Computed values

Within ωB97X-D3(BJ), the gas-phase reaction SiHCl3 + Si(CH3)3(N(CH3)2) → SiHCl2N(CH3)2 + SiCl(CH3)3 is found to have a bond length r(Si–Cl) (reactant 1, reacting bond) of 2.03 Å, a MBO(Si–Cl) for the reacting bond in the first reactant of 1.22, a Hirshfeld charge of Si in the first reactant of 0.35 e, a separation between the Si and N atoms of the second reactant's reacting bond of 1.74 Å, a Si-N Mayer BO (reacting bond, reactant 2) of 1.07 and a q(Si) (Hirshfeld, second reactant) of 0.41 e.
the transition state for the gas-phase ligand-exchange reaction SnH2Cl2 + SiH4 → SnH3Cl + SiH3Cl (singlet path) was studied in ωB97X-D3(BJ), where its bond-forming Si···Cl distance equals 2.42 Å and its MBO(Si···Cl) for the bond being formed equals 0.58.
the product complex of the gas-phase ligand exchange SiHCl2CH3 + Al(CH3)3 → SiHCl(CH3)2 + Al(CH3)2Cl (singlet) was studied in ωB97X-D3(BJ), where its interatomic distance R(Si-Cl) for the bond cleaved during the reaction equals 3.77 Å, its Si-Cl Mayer bond order (bond broken by the reaction) equals 0.00, its interatomic distance R(Al-C) for the bond cleaved during the reaction equals 3.92 Å, its Al-C Mayer bond order (bond broken by the reaction) equals 0.00, its separation of the silicon and carbon atoms between which the reaction forms a bond equals 1.85 Å and its Si-C Mayer bond order (bond formed by the reaction) equals 1.17.
the transition state of the gas-phase ligand exchange RuHCl(CO)3 + SiH4 → RuH2(CO)3 + SiH3Cl (singlet path) was studied in ωB97X-D3(BJ), where its bond-forming Si···Cl distance equals 2.29 Å and its MBO(Si···Cl) for the bond being formed equals 0.70.
Within ωB97X-D3(BJ), the ligand-exchange pathway from SiCl(CH3)3 + GeH4 to SiH(CH3)3 + GeH3Cl in the gas phase is found to have a bond length r(Si–Cl) (reactant 1, reacting bond) of 2.08 Å, a MBO(Si–Cl) for the reacting bond in the first reactant of 1.09, a Hirshfeld charge of Si in the first reactant of 0.39 e, a separation between the Ge and H atoms of the second reactant's reacting bond of 1.53 Å, a Ge-H Mayer BO (reacting bond, reactant 2) of 0.96 and a q(Ge) (Hirshfeld, second reactant) of 0.24 e.
Within ωB97X-D3(BJ), the TS of the protolysis SiCl2I2(g) + HI(g) → SiClI3(g) + HCl(g) (singlet path) is found to have a length of the breaking Si–Cl bond of 2.32 Å, a bond order (Mayer) of the Si–Cl bond undergoing cleavage of 0.69, a length of the breaking H–I bond of 2.03 Å, a bond order (Mayer) of the H–I bond undergoing cleavage of 0.33, a bond-forming Si···I distance of 2.75 Å and a MBO(Si···I) for the bond being formed of 0.70.